First-principles data

| compound | symmetry | theory | distance between the nearest cesium and chlorine atoms [angstrom] | distance between the nearest cesium and astatine atoms [angstrom] |
|---|---|---|---|---|
| tetragonal AtCl4Cs5 | I4/m | r2SCAN+rVV10 | 3.38 | 3.60 |